NaInCl4 (P3m1, trigonal) / r2SCAN+D4 / calculated minimum direct band gap 0.829 eV
In4TeSe2S (R3m, rhombohedral) / PET-OMat-S+D3(BJ) (machine-learned potential) / formation energy -0.44 eV per atom
Zr6AlSiC4 (P-6m2, hexagonal) / GGA-PBEsol / atomic volume 15.2 Å³/atom
HfZrTaN3 (P2_1/m, monoclinic) / GGA-PBE / ⟨d_NN⟩ (Ta site, 6-fold coordination) 2.243 Å
Ga2AlP2As (P3m1, trigonal), +1% uniaxial strain along [1-100] / MACE-MPA-0 (machine-learned potential) / E_strained − E_unstrained 0.729 meV/atom / σ_uniaxial (tensile > 0) 1.084 GPa
MnV (Pm-3m) / GGA-PBE / second-order elastic constant C44 90.92 GPa / polycrystalline Poisson's ratio ν (Hill average) 0.286 / v_L (polycrystal) 7.388 km/s / isotropic aggregate V_S 4.047 km/s / Θ_D (elastic) 589.5 K
In2HfTaSi2 (P-3m1, trigonal) / SevenNet-0 (machine-learned potential) / minimum optical phonon frequency ω_min at the Γ point (imaginary modes negative) -51.02 cm^-1
Fe3Co3Ni4 (P4mm, tetragonal), +2% uniaxial strain along [001] / GGA-PBE / lattice parameter along the a axis 2.479 Å / unit cell dimension c 18.25 Å / D_calc 8.574 g/cm3 / mean nearest-neighbour distance 2.477 Å / shortest bond length from Fe to its first coordination sphere 2.479 Å / maximum first-shell bond length around iron 2.565 Å
MnVBi2 (P-3m1, trigonal) / r²SCAN / calculated band-gap energy 0.00 eV
La2YScO6 (P3m1, trigonal) / SevenNet-l3i5 (machine-learned potential) / atomic volume 14.7 Å³/atom
Na2Se3 (Cmc2_1, orthorhombic) / r²SCAN / calculated minimum direct band gap 0.876 eV
ordered Hf0.75Zr0.25O2 (Pmm2, orthorhombic) / GGA-PBEsol / electron effective mass 0.94 m0
Nd2MnO4 (Fmmm, orthorhombic), on the lattice of Nd2CoO4 / r²SCAN / net spin moment 0.00 Bohr magnetons per atom
Nb6AlAs (Pm-3) / DFT-LDA / D(E) averaged from about 0.2 eV below to about 0.2 eV above E_F 1.188 states/eV per atom
Cd4SbB3O10 (Cm, monoclinic) / GGA-PBE / atomic volume 12.8 Å³/atom
LuNbO4 (Cmmm, orthorhombic) / r²SCAN (remark: doubtful) / reciprocal of the direction-averaged inverse hole effective mass 2.574 m0